Simulation summary

tetragonal TiNi2In (P4/mmm) was studied in r²SCAN, where its calculated density equals 8.123 g cm⁻³, its mean nearest-neighbor separation equals 2.592 Å, its a equals 3.073 Å, its c lattice constant equals 6.061 Å and its mean distance between the indium site and the 14 closest atoms equals 2.902 Å. L12 Pt3Ge (Pm-3m) was studied in r²SCAN, where its calculated density equals 17.95 g cm⁻³, its mean nearest-neighbor separation equals 2.781 Å, its a equals 3.933 Å and its mean distance between the platinum site and the 12 closest atoms equals 2.781 Å. hexagonal MnCrP2 (P63/mmc) was studied in PBEsol, where its calculated density equals 5.891 g cm⁻³, its mean nearest-neighbor separation equals 2.286 Å, its a equals 3.104 Å, its c lattice constant equals 11.41 Å and its mean distance between the chromium site and the 6 closest atoms equals 2.300 Å. orthorhombic Sm2Cu2In (Cmmm) was studied in PBEsol, where its calculated density equals 8.110 g cm⁻³, its mean nearest-neighbor separation equals 2.760 Å, its a equals 4.150 Å, its cell length b equals 14.18 Å, its c lattice constant equals 3.777 Å and its mean distance between the copper site and the 2 closest atoms equals 2.485 Å. Within PBEsol, trigonal Na3Cl2Br (P-3m1) is found to have a calculated density of 2.619 g cm⁻³, a mean nearest-neighbor separation of 2.837 Å, an a of 4.034 Å, a c lattice constant of 9.886 Å and a mean distance between the sodium site and the 6 closest atoms of 2.854 Å. orthorhombic MgCdB4 (Pmma) was studied in r²SCAN, where its calculated density equals 4.815 g cm⁻³ and its mean nearest-neighbor separation equals 2.035 Å. Within r2SCAN+rVV10, rhombohedral InB4P3N2 (R3m) is found to have a calculated density of 4.152 g cm⁻³, a mean nearest-neighbor separation of 1.815 Å, an a of 2.899 Å, a c lattice constant of 45.98 Å and a mean first-shell distance ⟨R⟩ for the N site of 1.714 Å. trigonal V6NiP (P3) was studied in r²SCAN, where its calculated density equals 6.645 g cm⁻³, its mean nearest-neighbor separation equals 2.353 Å, its a equals 6.545 Å and its c lattice constant equals 7.989 Å. tetragonal Pt4Mn3Fe (I4/mmm) was studied in PBEsol (remark: not the ground state), where its calculated density equals 14.85 g cm⁻³, its mean nearest-neighbor separation equals 2.671 Å, its a equals 5.567 Å, its c lattice constant equals 7.225 Å and its mean distance between the platinum site and the 12 closest atoms equals 2.709 Å. Within r²SCAN, tetragonal Pb2ZnGe2O7 (P-421m) is found to have a calculated density of 6.681 g cm⁻³, a mean nearest-neighbor separation of 1.869 Å, an a of 8.223 Å, a c lattice constant of 5.419 Å and a mean distance between the lead site and the 8 closest atoms of 2.760 Å. Within PBEsol, monoclinic Sc2GaAlN4 (Cm) is found to have a calculated density of 4.975 g cm⁻³, a mean nearest-neighbor separation of 2.106 Å, an a of 10.13 Å, a cell length b of 3.056 Å, a c lattice constant of 5.302 Å and a conventional unit cell angle β of 99.18 degrees. Within r²SCAN, hexagonal SrPtCu4 (P-6m2) is found to have a calculated density of 9.118 g cm⁻³, a mean nearest-neighbor separation of 2.618 Å, an a of 5.245 Å, a c lattice constant of 4.104 Å and a mean distance between the platinum site and the 6 closest atoms of 2.576 Å. rhombohedral In5Al2As3Sb4 (R3m) was studied in r²SCAN, where its calculated density equals 5.196 g cm⁻³, its mean nearest-neighbor separation equals 2.634 Å, its a equals 4.425 Å, its c lattice constant equals 75.76 Å and its mean distance between the indium site and the 4 closest atoms equals 2.739 Å. Experimentally, ZrTe3 (P21/m) has a density of 6970 kg/m³. tetragonal ZrTe3 (P4/nmm) was studied in r²SCAN, where its calculated density equals 6.642 g cm⁻³, its mean nearest-neighbor separation equals 2.967 Å, its a equals 4.111 Å, its c lattice constant equals 14.02 Å and its mean distance between the zirconium site and the 6 closest atoms equals 2.983 Å. orthorhombic TaNiSi3 (Cmmm) was studied in r²SCAN, where its calculated density equals 7.621 g cm⁻³, its mean nearest-neighbor separation equals 2.264 Å, its a equals 3.821 Å, its cell length b equals 20.19 Å, its c lattice constant equals 3.660 Å and its mean distance between the tantalum site and the 14 closest atoms equals 2.919 Å. Within r²SCAN, tetragonal IrSe2 (P42/mnm) is found to have a calculated density of 9.342 g cm⁻³, a mean nearest-neighbor separation of 2.460 Å, an a of 5.653 Å, a c lattice constant of 3.895 Å and a mean distance between the selenium site and the 3 closest atoms of 2.474 Å.